Simulation summary

SiO2 on 4H-SiC(1-100), O atom (bonded to 3 Si at 1.72 to 1.84 Å; 4.8 Å from the defect's centre; 5.9 Å into the amorphous SiO2 from the other interface) at an O vacancy (charge +2; 4.6 Å into the amorphous SiO2 from the interface) in a stack by PBEsol ΔSCF on HSE06 geometries (remark: atoms' shifts narrowly missed their lab check; one small model of the interface; atoms move off their sites) -> final-state (screening) part of the O 1s shift (relative to the mean line inside the amorphous SiO2 without the defect) -0.32 eV
hydroxylated wurtzite ZnO(0001), with 5.6 bridging OH per nm², surface O atom (bonded to H and Zn, and to Hf of the adsorbate; donating an H bond to O; 0.6 Å above the adsorbate-free surface's top heavy atom) beside the adsorbed product of the step O-H* + Hf(NMe2)4 → O-Hf(NMe2)3* + HNMe2, coverage 0.92 per nm² by r²SCAN ΔSCF on r²SCAN+rVV10 geometries (remark: its lab check passed, but had no case like this; the slab has an unscreened polarization field; the product may have lower forms) -> final-state (screening) part of the O 1s shift (relative to the substrate's own line) 0.99 eV
a-Al₂O₃/a-SiO₂ stack, O atom (bonded to 3 Al at 1.78 to 1.80 Å; 2.3 Å from the defect's centre; 2.8 Å into the amorphous Al2O3 from the interface) at an O vacancy (charge +1; spin moment 1 μB; 2.6 Å into the amorphous Al2O3 from the interface) in a stack by PBEsol ΔSCF on HSE06 geometries (remark: atoms' shifts narrowly missed their lab check; one small model of the interface) -> final-state (screening) part of the O 1s shift (relative to the same atom without the defect) -0.22 eV